Computed values

We ran PBEsol on HSE06 geometries on Al on Hf's site next to F on O's site in monoclinic HfO2 (P21/c) (charge +1, spin 1/2, on the O site with 3 Hf at a mean 2.08 Å, about C1 symmetry, nucleus: Hf with 7 O at 2.02 to 2.28 Å, 2.12 Å from the atom with the most spin) (remark: a lower, rearranged state exists; the isotropic part lacks core polarization) and found that its isotropic ¹⁷⁷Hf hyperfine coupling a is -16.0 MHz and its axial ¹⁷⁷Hf hyperfine coupling b (A∥ = a + 2b) is -0.79 MHz.